DFT results

BiSbSTe2 [R3m, rhombohedral], 2D sheet, 1L by r²SCAN+rVV10 → calculated bandgap 1.39 eV
magnesium oxide by PBEsol+D3(BJ) → calculated minimum direct band gap 4.341 eV [experiment: band gap = 7.7 eV (approximate)]
ZnNiS4 [P21/c, monoclinic] by r²SCAN → a 5.693 angstrom, b lattice parameter 5.781 angstrom, length of lattice vector c 5.856 angstrom, ρ_calc 4.348 g/cm^3, mean distance to the closest neighbouring atom 2.172 angstrom, lattice angle β of the conventional cell 90.38 °
NaCsF3 [Pm-3m, cubic] by PBE → ρ_calc 3.690 g/cm^3, mean distance to the closest neighbouring atom 2.477 angstrom, a 4.576 angstrom, mean interatomic distance between sodium and its 4 nearest neighbouring atoms 2.288 angstrom
ordered Mg0.5Hg0.5Se0.5Te0.5(11-20) surface [R3m, rhombohedral], 4.4 Å thick film by PBEsol → γ_surf 0.25 J/m^2
trigonal antimony triiodide, 2D sheet, 3L by PBE+D3(BJ) (remark: doubtful: the result may have an error that comes from the set-up or the analysis) → electron band mass 0.37 mₑ
IrGe(001) surface [Pnma, orthorhombic], 6.3 Å thick film by rev-vdW-DF2 → γ_surf 1.65 J/m^2
lithium hydride(110) surface [Fm-3m, cubic], 7.0 Å thick film by PBE → ionization potential (IP) 4.18 eV